First-principles data

compound  functional  remark  E_f(V_Au) [eV]  Au self-interstitial formation energy [eV]
Au self-diffusion in the Σ5 (210)[001] symmetric tilt GB of fcc Au  DFT-r2SCAN  this method missed its lab check  0.23  0.47